DFT results

reaction Ru(acac)3(g) + 3 chd(g) → Ru(s) + 9/2 cyclo[CH2CH2CH2CH2CHCH](g) + 6 CO(g), acac: acetylacetonate, chd: 1,3-cyclohexadiene / ωB97M-V with measured sublimation enthalpies (remark: this method missed its lab check) / reaction enthalpy at 298 K: 0.40 eV
isolated neutral Ag–Sb atom pair, lowest state found, E(AB) − E(A) − E(B) / scalar-relativistic CCSD(T) (remark: not checked against measurements) / interaction energy (2.2 Å apart): -0.605 eV / interaction energy (2.4 Å apart): -1.374 eV
bis(cyclopentadienyl)ruthenium adsorbed on a bare Ti(0001) slab, intact molecule, surface coverage 0.84 nm^-2 / vdW-DF2 (remark: the same calculation in r2SCAN+rVV10 missed its lab check; partly dissociated, with a bond stretched by over 18%; at best metastable, as a reacted form is lower in r2SCAN+rVV10) / adsorption energy (negative if bound): -2.39 eV
interstitial H in non-crystalline In-Zn oxide of metal ratio In:Zn = 5:1, S5 (174-atom structural model) / DD-PBE0 (remark: a learned potential made the glass; the activation energy is too high, to judge by measurements) / long-range migration barrier from the deepest site (charge +1): 1.43 eV